* amorphous InGaZnO4 (cooled at 270 K/ps), O atom (bonded to 2 In and 1 Ga; 2.19 Å from the defect) at an O vacancy (charge 0; the missing O was bonded to 1 In and 2 Ga; nearest metals Ga at 1.7 Å, In at 2.0 Å, Ga at 2.1 Å, Ga at 3.0 Å and Zn at 3.3 Å): r2SCAN (remark: such values missed their lab check; a learned potential made the glass) NQCC C_Q for ¹⁷O 4.05 MHz, EFG tensor asymmetry 0.67